the gas-phase protolysis Ta((CH3)3CN)(N(CH3)2)3 + HCl → Ta((CH3)3CN)(N(CH3)2)2Cl + HN(CH3)2 was studied in ωB97M-V//ωB97X-D3(BJ) (remark: this method missed its lab check on transition metals' reaction enthalpies), where its reaction enthalpy at 298 K equals -91.1 kJ/mol, its Gibbs energy of reaction at 100 °C and 1 bar equals -103.5 kJ/mol, its Gibbs energy of reaction at 200 °C and 1 bar equals -106.9 kJ/mol, its Gibbs energy of reaction at 300 °C and 1 bar equals -110.1 kJ/mol and its Gibbs energy of reaction at 400 °C and 1 bar equals -113.1 kJ/mol.
the gas-phase protolysis Ru(C2H5)Cp(CO)2 + HN(CH3)2 → Ru(N(CH3)2)Cp(CO)2 + C2H6 was studied in PBE0-D3(BJ)//ωB97X-D3(BJ) (remark: the same calculation in ωB97M-V missed its lab check on transition metals' reaction enthalpies), where its reaction enthalpy at 298 K equals 18.7 kJ/mol.